Calculated properties

Calculations on the gas-phase protolysis Pt(MeCp)(CH3)3 + HCl → Pt(CH3)3Cl + MeCpH (MeCpH: 1-methylcyclopentadiene) with transition-state theory with Eckart tunneling on ωB97M-V//ωB97X-D3(BJ) (remark: this method missed its lab check on rates; a lower saddle may exist) yield a log10 of the per-collision reaction probability at 100 °C in the high-pressure limit of -15.0, a log10 of the per-collision reaction probability at 200 °C in the high-pressure limit of -12.7, a log10 of the per-collision reaction probability at 300 °C in the high-pressure limit of -11.2 and a log10 of the per-collision reaction probability at 400 °C in the high-pressure limit of -10.2.

Calculations on the reaction Hf(NMe2)4 → C8H23HfN4* + H* (by C-H scission; Hf(NMe2)4 = tetrakis(dimethylamido)hafnium) at a full inhibitor layer of aniline (bound by aniline → C6H6N* + H*; 4.5 per nm²), less one molecule per cell, on bare C54-TiSi2(001) (1.57 nm² cell) with rev-vdW-DF2//r2SCAN+rVV10 (remark: not checked against measurements; other bonds change too; the inhibitors move aside, over an unknown barrier; the slab has a lower form) yield an ETS relative to the separated reactants of 1.24 eV, a surface reaction barrier starting from the adsorbed state of 2.03 eV, a ΔETS, inhibited minus uninhibited surface, each at its best site of 3.49 eV and a final-state energy with products adsorbed, relative to reactants at infinite separation of 0.66 eV.

Calculations on an isolated neutral Si–Lu atom pair (lowest electronic state found, positive if the Lu end is positive) with scalar-relativistic r2SCAN yield a permanent dipole moment (PDM) at R = 0.25 Å of 0.75 D, a permanent dipole moment (PDM) at R = 0.3 Å of -0.89 D, a permanent dipole moment (PDM) at R = 0.35 Å of 1.81 D, a permanent dipole moment (PDM) at R = 0.4 Å of 1.27 D, a permanent dipole moment (PDM) at R = 0.45 Å of 0.10 D and a permanent dipole moment (PDM) at R = 0.5 Å of -0.45 D.

With LAK on r2SCAN geometries, we obtain for an In atom (bonded to 6 O at 2.10 to 2.29 Å) in a-In-Zn-O (cation ratio In:Zn = 1:3) (defect-free, quenched sample 1) (remark: such values missed their lab check, which had only other elements; a learned potential made the glass) a ¹¹⁵In quadrupolar coupling constant C_Q of -231 MHz.

With r2SCAN-D4/SMD//B3LYP-D4 with no outer waters and a literature proton hydration energy, we obtain for the aqueous equilibrium [MoOF3(OH)(H2O)] ⇌ [MoO2F3(H2O)]⁻ + H⁺ (remark: the same calculation in ωB97M-V/SMD missed its lab check; the method's mean absolute error on like measurements is 4.0 log units) an acid ionization constant (pK_a) at 25 °C of -6.2.

With RPBE, we obtain for CsCl-type ScAl (remark: not checked against measurements) a square of the Drude plasma energy, (ħω_p)² of 12.5 eV².

Calculations on the gas-phase reaction Si(CH3)2(N(CH3)2)2 + SiF(OSiH3)3 → SiF(CH3)2(N(CH3)2) + Si(OSiH3)3(N(CH3)2) (second reactant: a molecular model of a fluoride; surface modeled: silica) with ωB97M-V//ωB97X-D3(BJ) (remark: not checked against measurements) yield a ΔH‡ (298 K, singlet path, vs. separated reactants) of 57.9 kJ mol⁻¹.

Calculations on a C atom (bonded to O and 2 C, and to O of the surface) of intact adsorbed hexafluoroacetylacetone (enol) on monoclinic ZrO2(-111) hydroxylated to 4.5 bridged OH groups/nm² (coverage 0.75 per nm²) with PBEsol ΔSCF on r2SCAN+rVV10 geometries (remark: not checked against measurements; at best metastable, as a reacted form is lower; a bond of the surface opens) yield a C 1s binding energy shift relative to C bonded to O and 2 C in gas-phase Hhfac (heavy-atom neighbors at 1.31, 1.36 and 1.52 Å) of -0.90 eV.

With RPBE//r2SCAN+rVV10, we obtain for an inhibitor layer of trimethoxy(phenyl)silane (bound by SiPh(OMe)3 → SiC9H13O3* + ½ H2) on clean (111) surface of copper (1.48 nm² cell) (remark: r2SCAN+rVV10 missed its lab check on layers' densities and losses; this layer may not form) a stepwise reaction energy per added molecule for a coverage increase from 0 to 0.7 molecules/nm² of 2.21 eV and a stepwise reaction energy per added molecule for a coverage increase from 0.7 to 1.3 molecules/nm² of 2.21 eV.

Calculations on MeSO3H adsorbed on amorphous Al2O3 with 7.2 OH per nm² (coverage 0.90 per nm², intact) with r2SCAN+rVV10 (remark: one small patch, and a learned potential made the glass; the surface is metastable, as it has a lower form; at best metastable, as a reacted form is lower in r2SCAN+rVV10) yield a substrate deformation energy E_def,sub of 0.66 eV, a ΔE_def of the adsorbate of 0.52 eV, an interaction term of the adsorption energy, with adsorbate and surface in their deformed geometries of -2.65 eV and a ΔEc,nl on adsorption (nonlocal dispersion term) of -0.28 eV.

Calculations on an O atom (bonded to 4 In; 2.96 Å from the defect) at an O vacancy holding one H (charge -1; as H on metal; the missing O was bonded to 3 In; nearest metals In at 1.5 Å, In at 2.1 Å, In at 2.4 Å, Zn at 2.4 Å and In at 3.6 Å) in a-In-Zn-O (cation ratio In:Zn = 2:1) with LAK on r2SCAN geometries (remark: such values missed their lab check; a learned potential made the glass; it may ionize in a larger cell; metals trap two of the electrons, and in HSE06 such forms are almost never as stable as charge +1; includes a lasting rearrangement of the glass) yield a ¹⁷O quadrupole coupling constant (C_Q) of 1.06 MHz.

Calculations on vanadium (V, which isn't a vacancy) on Si's site in diamond cubic Si (space group Fd-3m) (charge 0, spin 1/2, about D2d symmetry, nucleus: Si with 4 Si at 2.36 Å, 5.94 Å from the atom with the most spin, mean of 4 alike) with DD-PBE0 on HSE06 geometries (remark: the ground state is unsure; sensitive to the k-mesh; the isotropic part lacks core polarization) yield an isotropic hyperfine constant a(²⁹Si) of 2.20 MHz and an anisotropic ²⁹Si hyperfine constant b (A∥ = a + 2b) of 0.72 MHz.

Calculations on (Ta, N) co-doped rutile TiO2 with 1 Ta replacing Ti and 1 N replacing O in 16 formula units (lowest arrangement found, stress-free, space group Cm) with r2SCAN+rVV10 (remark: not checked against measurements) yield an effective number of nearest neighbors around Ta of 6, a maximum Ta displacement from the ideal position of 0.01 Å, a maximum O displacement from the ideal position of 0.04 Å and a maximum N displacement from the ideal position of 0.00 Å.

Calculations on C on O's site next to Si on Ga's site in beta-Ga2O3 (space group C2/m) (in its lowest form at each charge) with hybrid DFT (HSE06) (remark: the pair may not be bound; not checked against measurements) yield an Ω_rel for q = +1 with EF at the valence-band maximum of 0.2 Å^3, a relaxation volume at charge +1, Fermi level at the bottom of the conduction band of 7.6 Å^3, a change in formation energy per unit tensile biaxial strain in the (001) plane for charge state +1 with the Fermi level at the valence band maximum of -176 meV/% and a formation energy change per unit tensile strain under [100] uniaxial stress, q = +1, EF at the valence band maximum of -85 meV/%.

Calculations on gaseous Au(CO) (name: carbonylgold) with ωB97X-D3(BJ) yield a R_Au–C of 2.064 Å.

With DLPNO-CCSD(T)/CBS//B3LYP-D4 plus ωB97M-V/SMD solvation, we obtain for the wet-etch step in which aqueous OH⁻ breaks the Si-H bond of SiGe (modeled as the cluster SiH(GeH3)F-H) (3 further explicit waters, etchant at 1 mol/L, associative path) (remark: this method missed its lab check; the change with temperature is unreliable; rough, as its top isn't a saddle) a decadic logarithm of the Eyring–Polanyi rate per bond in s⁻¹ at 80 °C with etchant at 1 mol dm⁻³ of 4.3.